We ran optB88-vdW//r²SCAN+rVV10 on the reaction O-H* + MoCl5 → O-MoCl4* + HCl at a full inhibitor layer of ethanethiol (bound by EtSH + OH* → C2H5S* + H2O; 4.5 per nm²), less one molecule per cell, on amorphous Al₂O₃ with 7.2×10¹⁴ OH/cm² (1.11 nm² of surface per supercell) (remark: not checked against measurements; one patch of a glass that a learned potential made; the slab has a lower form) and found that its energy of the transition state with respect to the separated reactants is -0.76 eV, its activation energy Ea referenced to the adsorbed state is 0.79 eV, its inhibitor-induced shift in transition-state energy (inhibited minus uninhibited surface, each at its best site) is 0.47 eV, its reaction energy with the products still adsorbed, referenced to the separated reactants is -1.46 eV and its reaction energy from the separated reactants to the separated products is -1.19 eV. When gallium-doped 4H-SiC (P6_3mc) with [Ga_C] = 7.6×10²⁰ cm⁻³ (1.56% of that sublattice) (neutral impurity under periodic boundary conditions, hexagonal-layer site surrounded by 4 Si, site-symmetry group 3m, cell held at the undoped r2SCAN lattice, without spin-orbit coupling) is calculated with HSE06 on r²SCAN geometries (remark: not checked against measurements; another form is close in energy, and other methods may prefer it), the calculated mean energy of the third-lowest minority-spin impurity band in the gap (above the valence band edge) is 1.66 eV, the calculated bottom of the third-lowest minority-spin impurity band in the gap (above the valence band edge) is 1.63 eV, the calculated top of the third-lowest minority-spin impurity band in the gap (above the valence band edge) is 1.76 eV, the filling of the third-lowest minority-spin impurity band in the gap is 25 %, the share on Ga of the third-lowest minority-spin impurity band in the gap is 30 % and the share on Ga's neighbors of the third-lowest minority-spin impurity band in the gap is 25 %. We ran r²SCAN+rVV10 on TiF4 adsorbed on a free monolayer of MoS2 (coverage 0.72 per nm², intact) (remark: not checked against measurements) and found that its E_ads (negative for stable adsorption) is -0.34 eV. We ran RPBE ΔSCF on r²SCAN+rVV10 geometries on a surface Ru atom (bonded to 6 Al and 4 Ru, and to F of the adsorbate; level with the adsorbate-free surface's top heavy atom; one of 3 alike) beside reacted SF4 (split into FS (on Ru), F (on Al) and 2 × F (on Al and Ru)) on bare RuAl(110) (coverage 1.00 per nm²) (remark: its lab check passed, but had no case like this; other products may be lower) and found that its EB(Ru 3d5/2) − EB(substrate Ru 3d5/2) is -0.19 eV. When a full inhibitor layer of butyltrihydroxysilane (bound by Si(nBu)(OH)3 → SiC4H11O3* + H*, opening a bond of the surface) on SiOCH, modeled as methylated amorphous SiO₂ with 2.8 Si-CH₃ and 1.4 OH per nm² (2.8 molecules per nm² in a 1.45 nm² surface cell) is calculated with rev-vdW-DF2//r²SCAN+rVV10 (remark: r2SCAN+rVV10 missed its lab check on layers' densities and losses; one patch of a glass that a learned potential made; the slab may have a lower form), the average ΔE of reaction per molecule is -1.55 eV and the re-adsorption reaction energy of the least strongly bound molecule is -1.48 eV. When an adsorbed layer of N,N'-dimethylacetamidinate (Me-amd) ligands on ruthenium (101̄1) (0.93 nm² cell, Me-amd: N,N'-dimethylacetamidinate) is calculated with rev-vdW-DF2 (remark: a forced packing, past saturation), the WF at 4.3 per nm² is 2.28 eV and the mean Bader partial charge summed over each adsorbate, at 4.3 adsorbates per square nanometer is -0.51 e. We ran PBE0-D3(BJ)//ωB97X-D3(BJ) on the gas-phase dissociative electron attachment e⁻ + RuCl2(NH2) → RuCl2 + NH2⁻ (remark: not checked against measurements) and found that its thermochemical threshold at 0 K is 1.63 eV. We ran r2SCAN meta-GGA on wurtzite AlN alloyed with La at 33.3% of the cation sites ((0001)-oriented film at -1% biaxial strain, single Al₃₂La₁₆N₄₈ special quasirandom structure) (remark: the same calculation in r2SCAN+rVV10 missed its lab check) and found that its electromechanical coupling coefficient k_t² is 2.2 %. We ran rev-vdW-DF2 on cyclo[CH(SiCl3)CHCHCHCH] adsorbed on Si-terminated CoSi2(111) and found that its adsorption-induced change in zero-point energy is 0.01 eV, its net QTAIM charge on the adsorbate is -0.07 e, its work function shift on adsorption at 1 adsorbate per 1.12 nm² is -0.50 eV and its largest harmonic frequency of the adsorbed species is 3136 cm⁻¹. When W on Hf's site in monoclinic HfO2 in P21/c (net spin 1 μB at charge +1 and 2 μB at charge 0) is calculated with HSE06 hybrid DFT, the configuration coordinate displacement ΔQ for the +1/0 transition is 1.76 amu^½ Å and the max. atomic displacement, +1/0 is 0.11 Å. When a Ga atom (bonded to 5 O at 1.84 to 2.19 Å) in amorphous GaZnO_x (Ga/Zn = 2/1) (pristine, quenched model 1) is calculated with r2SCAN meta-GGA (remark: such values missed their lab check; a learned potential made the glass; the sign means little, as η is near 1), the ⁷¹Ga quadrupole coupling C_Q (eQV_zz/h) is 15.1 MHz and the electric-field-gradient (EFG) asymmetry η is 0.96. When a single potassium atom adsorbed on a suspended InSe monolayer is calculated with rev-vdW-DF2, the stable defect charge q (EF = midgap) is 1 e. When the reaction FeH(CO)₃(g) + e⁻ → Fe(CO)₃⁻(g) + H(g) is calculated with r²SCAN-D4//ωB97X-D3(BJ) (remark: not checked against measurements; a ground state's spin is unsure), the thermochemical threshold at 0 K is 0.68 eV. When the gas-phase dissociation AlCl2(OH)⁻ → AlCl(OH)⁻ + Cl is calculated with ωB97M-V//ωB97X-D3(BJ) (remark: not checked against measurements), the 0 K dissociation energy is 3.84 eV. We ran LAK on r²SCAN geometries on an In atom (bonded to 6 O; 2.98 Å from the defect) at an O vacancy holding two H (charge +2; as one H on metal and a hydroxyl; the missing O was bonded to 1 In and 3 Zn; nearest metals Zn at 2.0 Å, Zn at 2.0 Å, In at 2.1 Å, Zn at 2.4 Å and Zn at 3.6 Å) in In-Ga-Zn oxide (amorphous, 1:1:2 metal atomic ratio) (remark: such values missed their lab check, which had only other elements; a learned potential made the glass; the sign means little, as η is near 1) and found that its quadrupole coupling constant C_Q of ¹¹⁵In is -162 MHz. We ran RPBE ΔSCF on r²SCAN+rVV10 geometries on an N atom (bonded to 2 C and Si, and to Ir of the surface; one of 2 alike) of intact adsorbed SiMe2(NMe2)2 on bare Ir(111) surface (adsorbed at a surface density of 0.98 × 10¹⁴ per cm²) (remark: its lab check passed, but had no case like this) and found that its N 1s XPS peak position on a Fermi-referenced binding-energy scale calibrated with one measured line is 399.61 eV. We ran HSE06 on r²SCAN geometries on an O atom (bonded to 2 In and 2 Zn at 1.93 to 2.25 Å) in In-Ga-Zn oxide (amorphous, 5:1:6 metal atomic ratio) (pristine, quenched model 1) (remark: such values missed their lab check; a learned potential made the glass) and found that its oxygen-17 quadrupolar coupling C_Q is 2.32 MHz. We ran HSE06 hybrid DFT on Al on Zn's site next to a vacancy of In in InGaZnO4 in P2/m (Ga and Zn ordered in rows, charge -1, spin 1/2, on the In site with 6 O at a mean 2.19 Å, about Cs symmetry, nucleus: In with 6 O at 2.10 to 2.28 Å, 2.22 Å from the atom with the most spin, mean of 2 alike) (remark: the isotropic part lacks core polarization) and found that its isotropic part of the ¹¹⁵In hyperfine interaction is -78.8 MHz and its b(¹¹⁵In) (A∥ = a + 2b) is -2.14 MHz. When anatase TiO2 with 1 Zr for Ti in 8 formula units ((101) film at +2% biaxial strain, space group P1, the ideal anatase cell's axes, single domain at 0 K and fixed strain) is calculated with r²SCAN+rVV10 with PBEsol's Born charges and ε∞ (remark: this method missed its lab check; the cell is polar, so this may be a frozen ferroelectric's response), the smallest principal value of the zero-frequency dielectric tensor is 28.1, the middle eigenvalue of the static dielectric tensor is 61.9 and the largest principal component of the total (electronic + ionic) static dielectric tensor is 93.2. When the hydrolysis of the Si–F bond in SiH₂(SiH₃)–F (a cluster model of halogen-etched silicon) in aqueous solution (associative reaction in pure water with 3 more waters included explicitly) is calculated with ωB97M-V/SMD//B3LYP-D4 (remark: this method missed its lab check), the in vacuo electronic energy contribution to the free energy of activation at 25 °C is 82.6 kJ/mol, the continuum solvation contribution to the Gibbs energy of activation at 25 °C is -63.9 kJ/mol, the zero-point energy contribution to the Gibbs free energy of activation at 25 °C is 5.2 kJ/mol, the ΔH‡_thermal (25 °C, excl. ZPE) is -2.5 kJ/mol and the entropic component of the activation free energy (−TΔS, 25 °C) is 45.1 kJ/mol. When Fe adatom on a free-standing 1T-PtSe₂ monolayer with a nearest-neighbour Se divacancy across the layer, one vacancy in the top and one in the bottom face (adsorbed state, 46-atom supercell of the sheet) is calculated with HSE06+rVV10 on r²SCAN+rVV10 geometries, the energy of the highest occupied state referenced to the atom-side vacuum level is -5.39 eV and the LUMO energy relative to the vacuum level on the atom's side is -4.50 eV. When a pseudomorphic Fe film on W(110) is calculated with RPBE (remark: the same calculation in r2SCAN+rVV10 missed its lab check on wetting), the differential formation energy per atom of monolayer 1, unstrained bulk metal reference (wetting if negative) is -0.19 eV, the formation energy per atom of monolayer 2 relative to the unstrained bulk metal is 0.02 eV, the formation energy per atom of monolayer 3 relative to the unstrained bulk metal is 0.18 eV, the excess surface energy of the monolayer-covered substrate over the bare substrate, bulk-metal reference is -0.41 J/m2, the adsorption energy per atom of the first monolayer, free-atom reference (positive = exothermic) is 4.46 eV and the ΔE_bury per atom (first ML beneath one substrate layer) is 0.62 eV. We ran DFT (PBEsol) on Cl substituted for Si at the (011) twin boundary in TiSi₂ (C54 structure) (solute density 0.88 per nm², axis labels chosen so that a < b < c) (remark: not checked against measurements) and found that its E_seg at the most stable site vs. the same site type in bulk TiSi₂ (negative if bound) is -0.04 eV. We ran r²SCAN+rVV10 on a free-standing ZrO₂ slab (parent phase: monoclinic P21/c, orientation: (001), cation layers: 6) (surface loading of 1 NH₃ for every 27 Å² of each face) (remark: not checked against measurements) and found that its avg. M–NH₂ bond length (surface NH₂, bound to 2 cations) is 2.28 Å, its average Bader charge of surface NH₂ bonded to 2 cations is -0.59 e, its mean cation–O bond length for 2-coordinate O at the surface is 2.01 Å, its average Bader charge of surface O_2c is -1.26 e, its mean cation–O bond length for 3-coordinate O at the surface is 2.13 Å and its average Bader charge of surface O_3c is -1.33 e.